Calculated properties

HSE06 fit to orders gives V2MgO5 (Cmcm, orthorhombic) (transition: Néel) a Weiss temperature θ from exchange constants fitted to HSE06 spin-configuration energies of -25 K. HSE06 fit to orders predicts that MnCd2Te3 (P3m1, trigonal) (transition: Néel) has a Weiss temperature θ from exchange constants fitted to HSE06 spin-configuration energies of -180 K. HSE06 fit to orders predicts that Fe4CaBaO7 (Cc, monoclinic) (transition: Néel) has a Weiss temperature θ from exchange constants fitted to HSE06 spin-configuration energies of -619 K. HSE06 fit to orders gives CoNi2Cs2Se4 (P-1, triclinic) (transition: either) a Weiss temperature θ from exchange constants fitted to HSE06 spin-configuration energies of 8 K. HSE06 fit to orders gives Mn3O4 (manganese(II,III) oxide) (I41/amd, tetragonal) (transition: Néel) a Weiss temperature θ from exchange constants fitted to HSE06 spin-configuration energies of -368 K. When it is measured, the Curie-Weiss temperature is -564 K (hausmannite, approximate Curie-Weiss fit at high temperature).